Computed values

1. In5GaAs6 (space group Pm, no. 6), +0.75% biaxial strain in the (010) plane: GGA-PBE longest Ga–neighbour distance in the first coordination sphere 2.576 Å, lattice strain perpendicular to the (010) planes -0.523 %
2. InGa2N2Sb (space group Imm2), +1% biaxial strain in the (001) plane: GGA-PBEsol longest Ga–neighbour distance in the first coordination sphere 1.930 Å, lattice strain perpendicular to the (001) planes -0.798 %
3. Sc8InGaAl2N12 (space group P-1, no. 2): GGA-PBE longest Ga–neighbour distance in the first coordination sphere 2.205 Å
4. GaAl2Sb3 (space group Imm2), +2% uniaxial strain along [010]: GGA-PBE longest Ga–neighbour distance in the first coordination sphere 2.711 Å, avg. transverse strain ε_T -0.480 %
5. ScInGa2N4 (space group Pm, no. 6), +3% uniaxial strain along [100]: GGA-PBE longest Ga–neighbour distance in the first coordination sphere 2.036 Å, avg. transverse strain ε_T -0.721 %
6. GaAlN2 (space group Pm, no. 6), +2.4% biaxial strain in the (010) plane: GGA-PBEsol longest Ga–neighbour distance in the first coordination sphere 1.993 Å, lattice strain perpendicular to the (010) planes -1.330 %
7. Ga3AlAs4 (space group Cm, no. 8), -1% biaxial strain in the (001) plane: GGA-PBEsol longest Ga–neighbour distance in the first coordination sphere 2.449 Å, lattice strain perpendicular to the (001) planes 0.759 %
8. AuGa3 (space group Amm2): GGA-PBEsol longest Ga–neighbour distance in the first coordination sphere 3.060 Å